Computed values

At the HSEsol level, Sc2Rh4Pt2B (space group I4/mmm) shows a density of states within about 0.4 eV of the Fermi level of 0.523 states/eV per atom.